We ran r2SCAN meta-GGA on a tetragonal RhZrMg(100) slab (P4/nmm, No. 129) (6.5 Å film) and found that its surface energy is 1.65 J/m2.
When a hexagonal RuLa(11-20) slab (P63/mmc, No. 194) (4.9 Å film) is calculated with HISS (remark: doubtful: it includes the strain energy of another functional's geometry), the surface energy is 1.05 J/m2.
We ran r2SCAN meta-GGA on a hexagonal CoRuTa(10-10) slab (P63/mmc, No. 194) (14.6 Å film) and found that its surface energy is 2.58 J/m2.
We ran DFT (PBEsol) on a trigonal CaMg2PBi(11-20) slab (P3m1, No. 156) (6.7 Å film) and found that its surface energy is 0.72 J/m2.
We ran optB88-vdW on a tetragonal ZnRu2W(110) slab (P4/mmm, No. 123) (8.6 Å film) (remark: doubtful: it includes the strain energy of another functional's geometry) and found that its surface energy is 2.41 J/m2.
We ran MS0 on a tetragonal Ag2KPSe4(100) slab (I-42m, No. 121) (10.3 Å film) (remark: doubtful: it includes the strain energy of another functional's geometry) and found that its surface energy is 0.14 J/m2.
When the (100) surface of B11 TiAu (P4/nmm) (6.6 Å film) is calculated with DFT (PBEsol), the surface energy is 2.10 J/m2.
When the (11-20) surface of Li2NbVSe4 (P-6m2) (6.8 Å film) is calculated with r2SCAN meta-GGA (remark: doubtful: it includes the strain energy of another functional's geometry), the surface energy is 1.04 J/m2.
We ran HSE06 hybrid DFT on a monoclinic TiPbO3(010) slab (C2/m, No. 12) (7.6 Å film) and found that its surface energy is 0.44 J/m2.
When an orthorhombic InCu2Au3(010) slab (Cmmm, No. 65) (19.4 Å film) is calculated with r²SCAN+SOC (remark: doubtful: it includes the strain energy of another functional's geometry), the surface energy is 0.85 J/m2.
When a tetragonal Al2CuSe4(101) slab (I-42m, No. 121) (19.1 Å film) is calculated with PET-OMat-S (machine-learned potential), the surface energy is 0.53 J/m2.
When a tetragonal La5P4S(100) slab (I4/mmm, No. 139) (8.4 Å film) is calculated with DFT (PBEsol), the surface energy is 1.27 J/m2.
When a monoclinic Pt4La3Ge2(010) slab (C2/m, No. 12) (4.3 Å film) is calculated with r2SCAN meta-GGA (remark: doubtful: it includes the strain energy of another functional's geometry), the surface energy is 1.12 J/m2.
We ran DFT (PBEsol) on a monoclinic BiCoZr3(010) slab (P21/m, No. 11) (7.9 Å film) and found that its surface energy is 1.74 J/m2.
When a monoclinic Zr4BTe4(010) slab (C2/m, No. 12) (7.5 Å film) is calculated with HSEsol (remark: doubtful: it includes the strain energy of another functional's geometry), the surface energy is 1.26 J/m2.
When an orthorhombic W2Si3Ge(010) slab (Amm2, No. 38) (6.9 Å film) is calculated with DFT (PBEsol), the surface energy is 2.35 J/m2.
We ran vdW-DF3-opt1 on the (010) surface of TiRu6Si5 (Cmmm) (18.7 Å film) (remark: doubtful: it includes the strain energy of another functional's geometry) and found that its surface energy is 1.82 J/m2.
We ran DFT-LDA on the (10-10) surface of TiPd7Cu4 (P-3m1) (11.1 Å film) (remark: doubtful: it includes the strain energy of another functional's geometry) and found that its surface energy is 2.19 J/m2.
We ran HSE06 hybrid DFT on an orthorhombic SnRh6Mg5(010) slab (Cmmm, No. 65) (19.7 Å film) (remark: doubtful: it includes the strain energy of another functional's geometry) and found that its surface energy is 1.73 J/m2.
We ran r²SCAN+rVV10 on a rhombohedral SnGe3(10-10) slab (R-3, No. 148) (9.0 Å film) (remark: doubtful: it includes the strain energy of another functional's geometry) and found that its surface energy is 0.75 J/m2.
We ran rigid-ion Morse (force field) on an orthorhombic Sn3GeO8(010) slab (Immm, No. 71) (9.9 Å film) and found that its surface energy is 1.91 J/m2.
We ran PET-OMat-S (machine-learned potential) on the (010) surface of Hg3SSe2 (Cc) (19.3 Å film) and found that its surface energy is 0.14 J/m2.
We ran mBEEF on a hexagonal CuGe(11-20) slab (P63/mmc, No. 194) (11.3 Å film) (remark: doubtful: it includes the strain energy of another functional's geometry) and found that its surface energy is 0.99 J/m2.
We ran HSE03 on a monoclinic Pd3AsSe(001) slab (C2/m, No. 12) (19.2 Å film) (remark: doubtful: it includes the strain energy of another functional's geometry) and found that its surface energy is 0.45 J/m2.
We ran DFT (PBEsol) on a tetragonal In2Ca2Sr2N(110) slab (I41/amd, No. 141) (3.6 Å film) and found that its surface energy is 0.64 J/m2.
When the (100) surface of Hf2Ni2Au (P4/mbm) (6.9 Å film) is calculated with DFT (PBEsol), the surface energy is 2.27 J/m2.
When an orthorhombic CdSr2Sb2(010) slab (Cmc21, No. 36) (8.8 Å film) is calculated with r²SCAN+SOC (remark: doubtful: it includes the strain energy of another functional's geometry), the surface energy is 0.60 J/m2.
We ran mBEEF on a rhombohedral HfYP2(11-20) slab (R-3m, No. 166) (7.6 Å film) (remark: doubtful: it includes the strain energy of another functional's geometry) and found that its surface energy is 1.46 J/m2.
We ran r²SCAN+SOC on a trigonal VTi3C2Sb2(11-20) slab (P3m1, No. 156) (6.4 Å film) (remark: doubtful: it includes the strain energy of another functional's geometry) and found that its surface energy is 1.74 J/m2.
We ran HSE06 hybrid DFT on a tetragonal TaRb2FrTe4(001) slab (I-42m, No. 121) (9.2 Å film) and found that its surface energy is 0.11 J/m2.
When a tetragonal CuAg4La5(101) slab (P4/mmm, No. 123) (14.5 Å film) is calculated with DFT (PBEsol), the surface energy is 0.99 J/m2.
When a monoclinic Bi3Sn2Au4(110) slab (C2/m, No. 12) (7.9 Å film) is calculated with vdW-DF-cx (remark: doubtful: it includes the strain energy of another functional's geometry), the surface energy is 0.68 J/m2.